{"formula": "an isolated pair of neutral Br and Te atoms", "case": "lowest electronic state found, head-on collision, by centre-of-mass energy", "xc": "scalar-relativistic r2SCAN", "remark": "not checked against measurements", "distance of closest approach (at 1 eV) [Å]": 1.967, "distance of closest approach (at 3 eV) [Å]": 1.884, "distance of closest approach (at 10 eV) [Å]": 1.714, "distance of closest approach (at 30 eV) [Å]": 1.490, "distance of closest approach (at 100 eV) [Å]": 1.194, "distance of closest approach (at 300 eV) [Å]": 0.929}
{"formula": "two-atom system of uncharged Al and Ga in free space", "case": "lowest electronic state found, head-on collision, by centre-of-mass energy", "xc": "scalar-relativistic MP2", "remark": "not checked against measurements", "distance of closest approach (at 1 eV) [Å]": 1.842, "distance of closest approach (at 3 eV) [Å]": 1.707, "distance of closest approach (at 10 eV) [Å]": 1.469, "distance of closest approach (at 30 eV) [Å]": 1.184, "distance of closest approach (at 100 eV) [Å]": 0.898, "distance of closest approach (at 300 eV) [Å]": 0.684}
{"formula": "an isolated pair of neutral Ti and Au atoms", "case": "lowest electronic state found, head-on collision, by centre-of-mass energy", "xc": "scalar-relativistic LDA", "remark": "not checked against measurements", "distance of closest approach (at 1000 eV) [Å]": 0.640, "distance of closest approach (at 3000 eV) [Å]": 0.4563}
{"formula": "two-atom system of uncharged B and Cl in free space", "case": "lowest electronic state found, head-on collision, by centre-of-mass energy", "xc": "scalar-relativistic LDA", "remark": "not checked against measurements", "distance of closest approach (at 1000 eV) [Å]": 0.2886, "distance of closest approach (at 3000 eV) [Å]": 0.1615}
{"formula": "two-atom system of uncharged In and Ba in free space", "case": "lowest electronic state found, head-on collision, by centre-of-mass energy", "xc": "scalar-relativistic CCSD(T)", "remark": "not checked against measurements", "distance of closest approach (at 1 eV) [Å]": 2.561, "distance of closest approach (at 3 eV) [Å]": 2.313, "distance of closest approach (at 10 eV) [Å]": 1.958, "distance of closest approach (at 30 eV) [Å]": 1.626, "distance of closest approach (at 100 eV) [Å]": 1.279, "distance of closest approach (at 300 eV) [Å]": 1.007}
{"formula": "two-atom system of uncharged Mn and Fe in free space", "case": "lowest electronic state found, head-on collision, by centre-of-mass energy", "xc": "scalar-relativistic r2SCAN", "remark": "not checked against measurements", "distance of closest approach (at 1 eV) [Å]": 1.709, "distance of closest approach (at 3 eV) [Å]": 1.499, "distance of closest approach (at 10 eV) [Å]": 1.282, "distance of closest approach (at 30 eV) [Å]": 1.100, "distance of closest approach (at 100 eV) [Å]": 0.891, "distance of closest approach (at 300 eV) [Å]": 0.696}
{"formula": "two-atom system of uncharged Ca and Br in free space", "case": "lowest electronic state found, head-on collision, by centre-of-mass energy", "xc": "scalar-relativistic MP2", "remark": "not checked against measurements", "distance of closest approach (at 1 eV) [Å]": 1.907, "distance of closest approach (at 3 eV) [Å]": 1.825, "distance of closest approach (at 10 eV) [Å]": 1.640, "distance of closest approach (at 30 eV) [Å]": 1.386, "distance of closest approach (at 100 eV) [Å]": 1.062, "distance of closest approach (at 300 eV) [Å]": 0.793}
{"formula": "two-atom system of uncharged S and Ti in free space", "case": "lowest electronic state found, head-on collision, by centre-of-mass energy", "xc": "scalar-relativistic LDA", "remark": "not checked against measurements", "distance of closest approach (at 1 eV) [Å]": 1.516, "distance of closest approach (at 3 eV) [Å]": 1.469, "distance of closest approach (at 10 eV) [Å]": 1.354, "distance of closest approach (at 30 eV) [Å]": 1.165, "distance of closest approach (at 100 eV) [Å]": 0.918, "distance of closest approach (at 300 eV) [Å]": 0.695}
{"formula": "an isolated pair of neutral Al and Mo atoms", "case": "lowest electronic state found, head-on collision, by centre-of-mass energy", "xc": "scalar-relativistic ωB97M-V", "remark": "not checked against measurements", "distance of closest approach (at 1000 eV) [Å]": 0.511, "distance of closest approach (at 3000 eV) [Å]": 0.3393}
{"formula": "two-atom system of uncharged Be and F in free space", "case": "lowest electronic state found, head-on collision, by centre-of-mass energy", "xc": "scalar-relativistic r2SCAN", "remark": "not checked against measurements", "distance of closest approach (at 1 eV) [Å]": 0.960, "distance of closest approach (at 3 eV) [Å]": 0.928, "distance of closest approach (at 10 eV) [Å]": 0.848, "distance of closest approach (at 30 eV) [Å]": 0.723, "distance of closest approach (at 100 eV) [Å]": 0.536, "distance of closest approach (at 300 eV) [Å]": 0.3343}
{"formula": "two-atom system of uncharged Zr and Pb in free space", "case": "lowest electronic state found, head-on collision, by centre-of-mass energy", "xc": "scalar-relativistic ωB97M-V", "remark": "not checked against measurements; lacks spin-orbit coupling, which matters here", "distance of closest approach (at 1 eV) [Å]": 2.173, "distance of closest approach (at 3 eV) [Å]": 2.050, "distance of closest approach (at 10 eV) [Å]": 1.831, "distance of closest approach (at 30 eV) [Å]": 1.571, "distance of closest approach (at 100 eV) [Å]": 1.260}
{"formula": "two-atom system of uncharged In and Sn in free space", "case": "lowest electronic state found, head-on collision, by centre-of-mass energy", "xc": "scalar-relativistic PBE0", "remark": "not checked against measurements", "distance of closest approach (at 1000 eV) [Å]": 0.724, "distance of closest approach (at 3000 eV) [Å]": 0.524}
{"formula": "an isolated pair of neutral V and Fe atoms", "case": "lowest electronic state found, head-on collision, by centre-of-mass energy", "xc": "scalar-relativistic MP2", "remark": "not checked against measurements; far from CCSD(T), as second order isn't enough", "distance of closest approach (at 10 eV) [Å]": 1.137, "distance of closest approach (at 30 eV) [Å]": 1.045}
{"formula": "two-atom system of uncharged N and In in free space", "case": "lowest electronic state found, head-on collision, by centre-of-mass energy", "xc": "scalar-relativistic Hartree-Fock", "remark": "not checked against measurements", "distance of closest approach (at 1 eV) [Å]": 1.822, "distance of closest approach (at 3 eV) [Å]": 1.657, "distance of closest approach (at 10 eV) [Å]": 1.410, "distance of closest approach (at 30 eV) [Å]": 1.148, "distance of closest approach (at 100 eV) [Å]": 0.872, "distance of closest approach (at 300 eV) [Å]": 0.652}
{"formula": "two-atom system of uncharged Te and Os in free space", "case": "lowest electronic state found, head-on collision, by centre-of-mass energy", "xc": "scalar-relativistic r2SCAN", "remark": "not checked against measurements", "distance of closest approach (at 300 eV) [Å]": 1.009, "distance of closest approach (at 1000 eV) [Å]": 0.756, "distance of closest approach (at 3000 eV) [Å]": 0.557}
{"formula": "two-atom system of uncharged He and Mo in free space", "case": "lowest electronic state found, head-on collision, by centre-of-mass energy", "xc": "scalar-relativistic MP2", "remark": "not checked against measurements", "distance of closest approach (at 1 eV) [Å]": 1.832, "distance of closest approach (at 3 eV) [Å]": 1.492, "distance of closest approach (at 10 eV) [Å]": 1.167, "distance of closest approach (at 30 eV) [Å]": 0.902, "distance of closest approach (at 100 eV) [Å]": 0.637, "distance of closest approach (at 300 eV) [Å]": 0.4432}
{"formula": "two-atom system of uncharged K and Pb in free space", "case": "lowest electronic state found, head-on collision, by centre-of-mass energy", "xc": "scalar-relativistic Hartree-Fock", "remark": "not checked against measurements", "distance of closest approach (at 300 eV) [Å]": 0.894, "distance of closest approach (at 1000 eV) [Å]": 0.642, "distance of closest approach (at 3000 eV) [Å]": 0.4492}
{"formula": "two-atom system of uncharged V and Cu in free space", "case": "lowest electronic state found, head-on collision, by centre-of-mass energy", "xc": "scalar-relativistic LDA", "remark": "not checked against measurements", "distance of closest approach (at 1 eV) [Å]": 1.638, "distance of closest approach (at 3 eV) [Å]": 1.540, "distance of closest approach (at 10 eV) [Å]": 1.363, "distance of closest approach (at 30 eV) [Å]": 1.164, "distance of closest approach (at 100 eV) [Å]": 0.929, "distance of closest approach (at 300 eV) [Å]": 0.713}
{"formula": "two-atom system of uncharged Li and Ru in free space", "case": "lowest electronic state found, head-on collision, by centre-of-mass energy", "xc": "scalar-relativistic r2SCAN", "remark": "not checked against measurements", "distance of closest approach (at 1 eV) [Å]": 1.613, "distance of closest approach (at 3 eV) [Å]": 1.430, "distance of closest approach (at 10 eV) [Å]": 1.166, "distance of closest approach (at 30 eV) [Å]": 0.944, "distance of closest approach (at 100 eV) [Å]": 0.701, "distance of closest approach (at 300 eV) [Å]": 0.4985}
{"formula": "two-atom system of uncharged Be and Cu in free space", "case": "lowest electronic state found, head-on collision, by centre-of-mass energy", "xc": "scalar-relativistic Hartree-Fock", "remark": "not checked against measurements", "distance of closest approach (at 1000 eV) [Å]": 0.2942, "distance of closest approach (at 3000 eV) [Å]": 0.1791}
{"formula": "an isolated pair of neutral Cr and Ba atoms", "case": "lowest electronic state found, head-on collision, by centre-of-mass energy", "xc": "scalar-relativistic Hartree-Fock", "remark": "not checked against measurements", "distance of closest approach (at 1000 eV) [Å]": 0.619, "distance of closest approach (at 3000 eV) [Å]": 0.4427}
{"formula": "two-atom system of uncharged N and Cd in free space", "case": "lowest electronic state found, head-on collision, by centre-of-mass energy", "xc": "scalar-relativistic ωB97M-V", "remark": "not checked against measurements", "distance of closest approach (at 1000 eV) [Å]": 0.4405, "distance of closest approach (at 3000 eV) [Å]": 0.2834}
{"formula": "an isolated pair of neutral Ne and Cr atoms", "case": "lowest electronic state found, head-on collision, by centre-of-mass energy", "xc": "scalar-relativistic ωB97M-V", "remark": "not checked against measurements", "distance of closest approach (at 1 eV) [Å]": 1.948, "distance of closest approach (at 3 eV) [Å]": 1.615, "distance of closest approach (at 10 eV) [Å]": 1.337, "distance of closest approach (at 30 eV) [Å]": 1.101, "distance of closest approach (at 100 eV) [Å]": 0.813, "distance of closest approach (at 300 eV) [Å]": 0.586}
{"formula": "two-atom system of uncharged Mo and La in free space", "case": "lowest electronic state found, head-on collision, by centre-of-mass energy", "xc": "scalar-relativistic PBE0", "remark": "not checked against measurements", "distance of closest approach (at 1 eV) [Å]": 1.838, "distance of closest approach (at 3 eV) [Å]": 1.770, "distance of closest approach (at 10 eV) [Å]": 1.634, "distance of closest approach (at 30 eV) [Å]": 1.452, "distance of closest approach (at 100 eV) [Å]": 1.208, "distance of closest approach (at 300 eV) [Å]": 0.967}
{"formula": "two-atom system of uncharged B and K in free space", "case": "lowest electronic state found, head-on collision, by centre-of-mass energy", "xc": "scalar-relativistic Hartree-Fock", "remark": "not checked against measurements", "distance of closest approach (at 1 eV) [Å]": 2.026, "distance of closest approach (at 3 eV) [Å]": 1.740, "distance of closest approach (at 10 eV) [Å]": 1.316, "distance of closest approach (at 30 eV) [Å]": 1.009, "distance of closest approach (at 100 eV) [Å]": 0.739, "distance of closest approach (at 300 eV) [Å]": 0.4928}
{"formula": "two-atom system of uncharged Ne and Cu in free space", "case": "lowest electronic state found, head-on collision, by centre-of-mass energy", "xc": "scalar-relativistic PBE0", "remark": "not checked against measurements", "distance of closest approach (at 1000 eV) [Å]": 0.4124, "distance of closest approach (at 3000 eV) [Å]": 0.2699}
{"formula": "free pair of neutral mercury atoms", "case": "lowest electronic state found, head-on collision, by centre-of-mass energy", "xc": "scalar-relativistic Hartree-Fock", "remark": "not checked against measurements", "distance of closest approach (at 1 eV) [Å]": 2.607, "distance of closest approach (at 3 eV) [Å]": 2.255, "distance of closest approach (at 10 eV) [Å]": 1.923, "distance of closest approach (at 30 eV) [Å]": 1.640, "distance of closest approach (at 100 eV) [Å]": 1.336, "distance of closest approach (at 300 eV) [Å]": 1.067}
{"formula": "two-atom system of uncharged Rb and Tc in free space", "case": "lowest electronic state found, head-on collision, by centre-of-mass energy", "xc": "scalar-relativistic CCSD(T)", "remark": "not checked against measurements", "distance of closest approach (at 3000 eV) [Å]": 0.4647}
{"formula": "two-atom system of uncharged Te and Xe in free space", "case": "lowest electronic state found, head-on collision, by centre-of-mass energy", "xc": "scalar-relativistic Hartree-Fock", "remark": "not checked against measurements", "distance of closest approach (at 1 eV) [Å]": 2.995, "distance of closest approach (at 3 eV) [Å]": 2.436, "distance of closest approach (at 10 eV) [Å]": 2.008, "distance of closest approach (at 30 eV) [Å]": 1.684, "distance of closest approach (at 100 eV) [Å]": 1.330, "distance of closest approach (at 300 eV) [Å]": 1.033}
{"formula": "an isolated pair of neutral Kr and Tc atoms", "case": "lowest electronic state found, head-on collision, by centre-of-mass energy", "xc": "scalar-relativistic LDA", "remark": "not checked against measurements", "distance of closest approach (at 1 eV) [Å]": 2.184, "distance of closest approach (at 3 eV) [Å]": 1.938, "distance of closest approach (at 10 eV) [Å]": 1.680, "distance of closest approach (at 30 eV) [Å]": 1.426, "distance of closest approach (at 100 eV) [Å]": 1.143, "distance of closest approach (at 300 eV) [Å]": 0.897}
{"formula": "an isolated pair of neutral Cu and Hf atoms", "case": "lowest electronic state found, head-on collision, by centre-of-mass energy", "xc": "scalar-relativistic CCSD(T)", "remark": "not checked against measurements; lacks spin-orbit coupling, which matters here; less sure, as one determinant describes the pair poorly", "distance of closest approach (at 1 eV) [Å]": 1.890, "distance of closest approach (at 100 eV) [Å]": 1.069}
{"formula": "two-atom system of uncharged N and Te in free space", "case": "lowest electronic state found, head-on collision, by centre-of-mass energy", "xc": "scalar-relativistic CCSD(T)", "remark": "not checked against measurements", "distance of closest approach (at 1000 eV) [Å]": 0.4559, "distance of closest approach (at 3000 eV) [Å]": 0.2908}